Formula	Symmetry	System	Functional	Remark	Result
monoclinic Ba1 O8 Pd1 S2	#12	-	r²SCAN+SOC	The undoped crystal's own electrons and holes change the coefficient by 10 μV/K or more up to 10¹⁸ per cm³ at 900 K, and the second set's often at heavier doping and lower temperature too. Those values hang on the gap, and on giving electrons and holes the same relaxation time. r2SCAN usually makes a gap too narrow. HSE06 gives these bands a gap of 3.32 eV; The holes are so heavy that they may hop rather than move in bands, which the calculation assumes	intrinsic S at T = 900 K (DOS scattering model) -735 uV/K
monoclinic Ir1 S8 Sn3	#12	300 K	r²SCAN+rVV10	-	cutoff frequency for 50% of the phonon heat transport in 100 nm grains 65 1/cm; cutoff frequency for 90% of the phonon heat transport in 100 nm grains 117 1/cm
Ba2Zn3As2O2	I4/mmm	holes	r²SCAN+SOC	The undoped crystal's own electrons and holes change the coefficient by 10 μV/K or more up to 10¹⁸ per cm³ at 600 K and up to 10¹⁹ at 900 K, and the second set's often at heavier doping and lower temperature too. Those values, of which some even have their sign reversed, hang on the gap, and on giving electrons and holes the same relaxation time. r2SCAN usually makes a gap too narrow. HSE06 gives these bands a gap of 0.96 eV	thermopower S with 1e+18 carriers/cm³ at 300 K 425 uV/K; thermopower S with 1e+19 carriers/cm³ at 300 K 241 uV/K; thermopower S with 1e+20 carriers/cm³ at 300 K 113 uV/K; thermopower S with 1e+21 carriers/cm³ at 300 K 42 uV/K
orthorhombic Au2 Ba1 S4 Sn1	#20	-	HSE06+SOC	-	intrinsic S at T = 900 K (DOS scattering model) -160 uV/K
tetragonal Hf1 N2 Zn1	#141	-	r²SCAN	has imaginary modes; without LO-TO splitting	top zone-centre optical mode 582 1/cm
orthorhombic Ag1 Ba1 La1 S1 Te2	#63	-	HSE06+SOC	-	intrinsic electrical conductivity in the a direction divided by the relaxation time at 900 K 0.0012 ×10¹⁸ per Ω m s; ratio of b-axis electrical conductivity to relaxation time at 900 K without doping 0.00072 ×10¹⁸ per Ω m s; intrinsic electrical conductivity in the c direction divided by the relaxation time at 900 K 0.00029 ×10¹⁸ per Ω m s
orthorhombic Ba1 Cr2 O4	#59	600 K	r²SCAN+U	-	median free path ℓ of the phonons that carry heat 10 nm; median group velocity of heat-carrying phonons 3.7 km s⁻¹; median τ$_{ph}$ (heat carriers) 2.5 ps
rhombohedral B36 C1 Ca3 Si9	#160	holes	r²SCAN+SOC	-	thermopower S with 1e+18 carriers/cm³ at 300 K 569 uV/K; thermopower S with 1e+19 carriers/cm³ at 300 K 372 uV/K; thermopower S with 1e+20 carriers/cm³ at 300 K 184 uV/K; thermopower S with 1e+21 carriers/cm³ at 300 K 38 uV/K
monoclinic NaBr·2H$_2$O	#14	conduction electrons	HSE06+SOC	-	thermopower S with 1e+18 carriers/cm³ at 300 K -383 uV/K; thermopower S with 1e+19 carriers/cm³ at 300 K -194 uV/K; thermopower S with 1e+20 carriers/cm³ at 300 K -59 uV/K
Ca5SeS4	C2/m	at 300 K	r²SCAN	-	cutoff frequency for 50% of the phonon heat transport in 100 nm grains 111 1/cm; cutoff frequency for 90% of the phonon heat transport in 100 nm grains 216 1/cm
rhombohedral O16 Sr2 Ti7	#148	conduction electrons	HSE06+SOC	The electrons are so heavy that they may hop rather than move in bands, which the calculation assumes	thermopower S with 1e+18 carriers/cm³ at 600 K -860 uV/K; thermopower S with 1e+19 carriers/cm³ at 600 K -662 uV/K; thermopower S with 1e+20 carriers/cm³ at 600 K -464 uV/K; thermopower S with 1e+21 carriers/cm³ at 600 K -264 uV/K
monoclinic Ag2 Hg1 S3 Se1 Si1	#8	-	r²SCAN	-	NLO coefficient d$_{powder}$ 37.8 pm/V; largest nonlinear optical coefficient d with fundamental and second harmonic polarised in the same direction 83.1 pm/V; Miller δ 0.154 pm/V